First-principles data

With HISS, we obtain for PbZn4Te5 [Imm2] a calculated smallest valence-to-conduction band gap at the same k-point of 2.288 eV.

Calculations on PtRh₅ [P4/mmm] with DFT (PBEsol) yield a DOS near EF (about ±0.2 eV) of 1.378 states/eV per atom, a Drude ħω_p (rms average over x, y and z) of 8.803 eV, an intraband plasma frequency ωp (E ∥ ab) of 9.010 eV, a Drude plasma energy ħω_p along the c axis of 8.375 eV, a product of resistivity and electron mean free path, averaged over directions of 3.660 10⁻¹⁶ Ω m² and an ab-plane ρ × λ of 3.470 10⁻¹⁶ Ω m².